Experimentally, CaBe2Ge2 (P4/nmm) has a density of 4.21 g/cm³ (CaBe2Ge2 type, X-ray diffraction). With r2SCAN meta-GGA, we obtain for CaBe2Ge2 (P4/nmm, no. 129) a theoretical density of 4.26 g cm⁻³, an E_compound − E_competing phases of 28 meV atom⁻¹, an atomization energy per atom of 3.80 eV/atom and a DOS at EF of 0.14 per eV per atom.
With r²SCAN+rVV10, we obtain for PoO(SeO3) (Pmc21) a theoretical density of 6.91 g cm⁻³, an E_compound − E_competing phases of 84 meV atom⁻¹ and an atomization energy per atom of 3.69 eV/atom.
Calculations on ordered In0.5Ga0.5As (I-42d, no. 122) with r²SCAN+rVV10 yield a theoretical density of 5.52 g cm⁻³, an E_compound − E_competing phases of 8 meV atom⁻¹ and an atomization energy per atom of 3.34 eV/atom.
Calculations on BaLa2ZnTeS4 (I4/mcm, no. 140) with r2SCAN meta-GGA yield a theoretical density of 5.15 g cm⁻³ and an atomization energy per atom of 4.81 eV/atom.
With r²SCAN+rVV10, we obtain for Tl4PbTeBr8 (I-4, no. 82) a theoretical density of 6.68 g cm⁻³, an E_compound − E_competing phases of 34 meV atom⁻¹ and an atomization energy per atom of 2.75 eV/atom.
Calculations on Nb4As3Se (P-6m2) with GGA-PBEsol yield a theoretical density of 8.17 g cm⁻³, an E_compound − E_competing phases of 26 meV atom⁻¹ and a DOS at EF of 0.40 per eV per atom.
Calculations on PbSe4 (P212121, no. 19) with r²SCAN+rVV10 yield a theoretical density of 6.04 g cm⁻³, an E_compound − E_competing phases of 40 meV atom⁻¹ and an atomization energy per atom of 3.01 eV/atom.
With r²SCAN+rVV10, we obtain for HfW2O8 (P-31c) a theoretical density of 6.74 g cm⁻³, an E_compound − E_competing phases of 70 meV atom⁻¹ and an atomization energy per atom of 6.89 eV/atom.